DFT results

We ran ωB97M-V//r²SCAN+rVV10 on the etch step (*Si)2(*SiH)SiH + Br2(g) → (*Si)2SiHBr + *SiHBr (Br2 breaking the Si-Si dimer bond) on H-terminated Si(100)-(2×1), one H per dimer atom (surface unit cell of 1.18 nm²) (remark: not checked against measurements) and found that its adsorption energy of the unreacted molecule (negative = exothermic) is -0.22 eV and its reaction energy from the separated reactants to the product is -2.75 eV.
When the etch step (*N)SiF3 + HCOOH(g) → *NH + SiF3(OCHO)(g) (HCOOH breaking the last Si-N back bond; once the site has reacted with 2 HF) on β-Si3N4(0001) passivated by 6.0 NH2 and 6.0 NH per nm² (surface unit cell of 1.50 nm²) is calculated with HSE06-D3(BJ)//r²SCAN+rVV10 (remark: not checked against measurements), the adsorption energy of the unreacted molecule (negative = exothermic) is -0.70 eV, the net reaction energy including product desorption, relative to the separated reactants is 0.00 eV, the reaction energy with products still adsorbed, relative to the separated reactants is -0.64 eV and the E_des of the gaseous product is 0.64 eV.
When the reaction Si-H* + HfCl4 → Si-HfCl3* + HCl (ligand exchange on a hydrogen-ended surface) on 4H-SiC(0001), with one H on each top Si atom (surface cell area 0.98 nm²) is calculated with HSE06-D3(BJ)//r²SCAN+rVV10 (remark: not checked against measurements; on the hexagonally stacked one of this polytype's two terraces), the precursor-state adsorption energy before reaction (negative = bound) is -0.53 eV, the overall reaction energy, from separated reactants to separated products is 1.78 eV, the energy change from separated reactants to products still adsorbed on the surface is 1.54 eV and the product desorption energy is 0.24 eV.
When the reaction O-H* + HfCp2Me2 → O-Hf(C5H5)2Me* + CH4 (first ligand exchange) on hydroxylated HfO2 (monoclinic) (-111), 2.3 terminal + 2.3 bridging OH/nm^2 (surface cell area 1.31 nm²) is calculated with RPBE//r²SCAN+rVV10 (remark: not checked against measurements), the precursor-state adsorption energy before reaction (negative = bound) is 0.52 eV, the overall reaction energy, from separated reactants to separated products is -1.18 eV, the reaction energy ΔE, separated reactants → separated products, at the most favorable site found is -1.31 eV, the energy change from separated reactants to products still adsorbed on the surface is -0.91 eV and the product desorption energy is -0.27 eV.
We ran r²SCAN+rVV10 on the reaction SiHCl3(g) → SiHCl2* + Cl* (dissociative adsorption) at neighbouring atoms of two dimers in one row (bare Ge and bare Ge) on otherwise H-covered Si(001)-2×1 (2.36 nm² cell) (remark: not checked against measurements) and found that its precursor-state adsorption energy before reaction (negative = bound) is -0.40 eV and its reaction energy relative to the separated reactants is -1.92 eV.
When the etch step (*O)2SiF2 + H2O(g) → (*O)SiF2(OH) + *OH (H2O breaking the Si-O back bond; once the site has reacted with 1 HF) on α-cristobalite SiO2(101) with 4.9 F per nm² (1.63 nm² cell) is calculated with RPBE//r²SCAN+rVV10 (remark: not checked against measurements), the adsorption energy of the pre-reaction complex (negative if exothermic) is 0.09 eV, the reaction energy from separated reactants to product is 0.39 eV and the relative energy of the product at the best site found (separated reactants as zero) is -0.02 eV.
When the reaction N2H4 → NHNH2* + H* (dissociative adsorption) on adsorbate-free Mo(110) (surface cell area 1.12 nm²) is calculated with RPBE//r²SCAN+rVV10 (remark: not checked against measurements), the precursor-state adsorption energy before reaction (negative = bound) is -0.92 eV and the reaction energy relative to the separated reactants is -2.02 eV.
When the etch step HCl(g) → Cl (on 3 Cu) + H (on 3 Cu) (HCl breaking its H-Cl bond) on adsorbate-free Cu(111) (surface unit cell of 0.88 nm²) is calculated with RPBE//r²SCAN+rVV10 (remark: not checked against measurements), the adsorption energy of the unreacted molecule (negative = exothermic) is 0.12 eV and the reaction energy from the separated reactants to the product is -0.61 eV.
We ran r²SCAN+rVV10 on the etch step HF(g) → F (on 1 In) + H (on 1 O) (HF splitting its H-F bond, starting over In and O) on In2O3(111) (bixbyite, fluorinated, 3.4 bridging F/nm²) (1.78 nm² supercell) (remark: not checked against measurements) and found that its adsorption energy of the pre-reaction complex (negative if exothermic) is -1.12 eV and its reaction energy from separated reactants to product is -1.17 eV.
We ran r²SCAN+rVV10 on the reaction Mg(C5H5)2(g) + NH2* → NH(MgC5H5)* + C5H6(g) (exchange with a surface group; the two bonds swap partners) at a surface Al atom on H/AlN(0001), with the reaction site excluded from the H coverage (0.75 ML H coverage, H on an adjacent Al, 1.00 nm² surface cell) (remark: not checked against measurements; the surface rearranged as it relaxed) and found that its precursor-state adsorption energy before reaction (negative = bound) is -1.22 eV, its overall reaction energy, from separated reactants to separated products is 0.03 eV, its energy change from separated reactants to products still adsorbed on the surface is -0.54 eV and its product desorption energy is 0.57 eV.
We ran RPBE//r²SCAN+rVV10 on the etch step *Ga + *NH2 + HF(g) → *Ga-F + NH3(g) (HF turning NH2 into NH3; once the site has reacted with 2 HF) on bare GaN(10-10) slab (0.99 nm² supercell) (remark: not checked against measurements) and found that its adsorption energy of the pre-reaction complex (negative if exothermic) is -0.47 eV, its energy of the separated products relative to the separated reactants is 1.02 eV, its reaction energy ΔE at the most favourable site found (isolated reactants to isolated products) is -0.35 eV and its relative energy of the adsorbed product state (separated reactants = 0) is 0.10 eV.
We ran rev-vdW-DF2//r²SCAN+rVV10 on the ligand transfer F* + AlCl(CH3)2 → Cl* + AlF(CH3)2, which hands Cl to the added Hf atom (originally bonded to 6 F) on HfF4(100) with an extra HfF4 formula unit (surface unit cell of 1.52 nm²) (remark: not checked against measurements) and found that its adsorption energy of the unreacted molecule (negative = exothermic) is -1.44 eV, its net reaction energy including product desorption, relative to the separated reactants is 0.04 eV, its reaction energy with products still adsorbed, relative to the separated reactants is -1.61 eV and its E_des of the gaseous product is 1.65 eV.
When the reaction SiH2Cl2(g) → SiHCl2* + H* (dissociative adsorption; SiHCl2 goes to the Sn atom and H to the Si atom) at the two atoms of one dimer (bare Si and bare Sn) on clean Si(001)-2x1 (surface cell area 2.36 nm²) is calculated with HSE06-D3(BJ)//r²SCAN+rVV10 (remark: not checked against measurements), the precursor-state adsorption energy before reaction (negative = bound) is -0.69 eV and the energy change from the separated reactants to the product, at the best site located is -1.92 eV.
We ran RPBE//r²SCAN+rVV10 on the etch step CF4(g) → CF3 (on 1 Ru) + F (on 3 Ru) (CF4 breaking its C-F bond) on adsorbate-free Ru(0001) (surface unit cell of 1.01 nm²) (remark: not checked against measurements) and found that its adsorption energy of the unreacted molecule (negative = exothermic) is 0.19 eV and its reaction energy from the separated reactants to the product is 0.17 eV.
We ran HSE06-D3(BJ)//r²SCAN+rVV10 with a ωB97M-V cluster correction on the etch step (*Ge)3GeF + HCl(g) → (*Ge)2GeClF + *GeH (HCl breaking the Ge-Ge back bond) on H-terminated Ge(111) (one H per surface Ge atom) (1.25 nm² supercell) (remark: not checked against measurements) and found that its adsorption energy of the pre-reaction complex (negative if exothermic) is -0.31 eV and its reaction energy from separated reactants to product is 0.17 eV.
When the reaction AsH3(g) + CH3* → AsH2* + CH4(g) (exchange with a surface group; the molecule's H atom bonds to the surface group's C atom, and the rest of the molecule stays on the surface) at a surface Ga atom on otherwise clean GaAs(111)A-2×2 (H on an adjacent As, 1.66 nm² surface cell) is calculated with ωB97M-V//r²SCAN+rVV10 (remark: not checked against measurements), the precursor-state adsorption energy before reaction (negative = bound) is -0.50 eV, the overall reaction energy, from separated reactants to separated products is -0.90 eV, the energy change from separated reactants to products still adsorbed on the surface is -1.10 eV and the product desorption energy is 0.20 eV.